DFT results

Crystal  Symmetry  Theory  Bulk modulus [GPa]
ScTl3C3  P63/mmc  PBEsol  93